{"formula": "CsAgSnCl6", "sg": "P312", "case": "applied [11-20]–[1-100] shear of +6.75%", "xc": "DFT-LDA", "theoretical band gap [eV]": 1.43}